Q: What does DFT (PBEsol) give for a (10-10)-oriented surface of hexagonal silver selenide (Ag5Se) in #189 (thickness t = 8.7 Å) (remark: doubtful)?
A: The near-Fermi-level density of states (DOS, window half-width ≈ 0.2 eV) is 0.234 states/eV per atom.

Task: estimate the r2SCAN meta-GGA result for a (100)-oriented surface of orthorhombic barium silver silicide (BaAgSi) in #71 (thickness t = 6.7 Å).
Answer: near-Fermi-level density of states (DOS, window half-width ≈ 0.2 eV) 0.635 states/eV per atom

Q: What does PBEsol+SOC give for tetragonal Sr2Ag2NiO2Se2 in #139?
A: The near-Fermi-level density of states (DOS, window half-width ≈ 0.2 eV) is 0.614 states/eV per atom, the maximum site-projected spin moment is 0.680 μ_B and the maximum absolute local orbital moment is 0.120 μ_B.

Q: What does DFT (PBEsol) give for the (110) surface of Ta2MoMn in P4/mmm (8.8 Å film) (remark: doubtful)?
A: The near-Fermi-level density of states (DOS, window half-width ≈ 0.2 eV) is 0.863 states/eV per atom.

Task: estimate the DFT (PBEsol) result for a (100)-oriented monoclinic W-Mo compound W7Mo5 surface in #12 (thickness t = 13.3 Å).
Answer: near-Fermi-level density of states (DOS, window half-width ≈ 0.2 eV) 0.677 states/eV per atom

Task: estimate the HSE06 hybrid DFT result for a (010)-oriented film of Nb-W-Mo compound NbW2Mo (around 9 Å in thickness, indices relative to the ordered structure's axes, outermost Mo exchanged for Co) (remark: doubtful).
Answer: near-Fermi-level density of states (DOS, window half-width ≈ 0.2 eV) 0.714 states/eV per atom

Q: What does r2SCAN meta-GGA give for a (311)-oriented surface of cubic manganese germanide (Mn3Ge) in #221 (thickness t = 5.4 Å)?
A: The near-Fermi-level density of states (DOS, window half-width ≈ 0.2 eV) is 0.621 states/eV per atom, the near-EF spin polarization is -17.80 % and the maximum site-projected spin moment is 4.255 μ_B.

Q: What does DFT-LDA give for an atomically thin sheet of monoclinic ordered TiS0.5Te1.5 in #6 (layer number N = 1)?
A: The near-Fermi-level density of states (DOS, window half-width ≈ 0.2 eV) is 0.396 states/eV per atom.